First-principles data

When the CuPt-ordered In2PAs(11-20) surface (8.6 Å film) is calculated with DFT-PBE, the electron affinity (EA) is 4.1 eV.
We ran EAM (force field) on the gamma′-AlCu3(001) surface (4.6 Å film) and found that its surface formation energy is 1.4 J m-2.
When Pb substituting for In in Li2PdIn (space group F-43m) (1 in 8) is calculated with PW91 (remark: doubtful: it includes the strain energy of another functional's geometry), the substitutional energy is 0.2 eV.
When GaAl5P2As3Sb (space group Cm) is calculated with DFT-r2SCAN, the direction-averaged hole mass mh (harmonic mean) is 0.315 m0 and the enthalpy of mixing ΔH_mix from the Cm end members Ga6P2As3Sb and Al6P2As3Sb is 9.715 meV atom⁻¹.